PET-OMat-S (machine-learned potential) predicts that GaMgTiZn (Pmmm, orthorhombic) (remark: without LO-TO splitting) has a highest-frequency Γ mode without LO–TO splitting of 307 1/cm.

r2SCAN gives N₂STi₂ (Cmc2₁, orthorhombic) (+2% uniaxial deformation along [001], cell otherwise fixed) (remark: without LO-TO splitting) a highest-frequency Γ mode without LO–TO splitting of 782 1/cm.

PBEsol predicts that MgMnSe₂ (P4̄m2, tetragonal) (remark: without LO-TO splitting) has a highest-frequency Γ mode without LO–TO splitting of 285 1/cm.

PET-OMat-S (machine-learned potential) predicts that AlIr₄Nb (F4̄3m, cubic) (remark: without LO-TO splitting) has a highest-frequency Γ mode without LO–TO splitting of 289 1/cm.

PET-OMat-S (machine-learned potential) predicts that Mg₂Pb₄Se₅Te (P3̄m1, trigonal) (remark: without LO-TO splitting) has a highest-frequency Γ mode without LO–TO splitting of 247 1/cm.

PET-OMat-S (machine-learned potential) predicts that Co₅MnZn₆ (Cmmm, orthorhombic) (remark: without LO-TO splitting) has a highest-frequency Γ mode without LO–TO splitting of 282 1/cm.

PET-MAD-S 1.6 (machine-learned potential) gives CdBeTiSe4 (I-4) (remark: without LO-TO splitting) a highest-frequency Γ mode without LO–TO splitting of 452 1/cm.

MACE-MPA-0 (machine-learned potential) gives O₆SbSrTa (P312, trigonal) (remark: without LO-TO splitting) a highest-frequency Γ mode without LO–TO splitting of 709 1/cm.

MACE-MPA-0 (machine-learned potential) gives FeHfRhTl (F4̄3m, cubic) (remark: without LO-TO splitting) a highest-frequency Γ mode without LO–TO splitting of 164 1/cm.

PBEsol gives Zr2TaC2 (C2/c) (remark: without LO-TO splitting) a highest-frequency Γ mode without LO–TO splitting of 663 1/cm.

PET-MAD-S 1.6 (machine-learned potential) gives InLaNa₂Se₄ (P2/m, monoclinic) (remark: without LO-TO splitting) a highest-frequency Γ mode without LO–TO splitting of 198 1/cm.

SevenNet-0 (machine-learned potential) gives Ni4Au5 (I4/mmm) (remark: doubtful: it relaxed to a cell whose proportions differ from the given one's by over 8%; without LO-TO splitting) a highest-frequency Γ mode without LO–TO splitting of 173 1/cm.

PET-MAD-S 1.6 (machine-learned potential) gives CdF₄H₂ (Fddd, orthorhombic) (remark: without LO-TO splitting) a highest-frequency Γ mode without LO–TO splitting of 1549 1/cm.

PBEsol gives Ga₂HfNi (Cmcm, orthorhombic) (remark: without LO-TO splitting) a highest-frequency Γ mode without LO–TO splitting of 268 1/cm.

MACE-MPA-0 (machine-learned potential) gives V7Pd9 (I4/mmm) (remark: without LO-TO splitting) a highest-frequency Γ mode without LO–TO splitting of 223 1/cm.

PET-OMAD-S (machine-learned potential) gives Hg₂PbSe₂Te (P3m1, trigonal) (remark: without LO-TO splitting) a highest-frequency Γ mode without LO–TO splitting of 130 1/cm.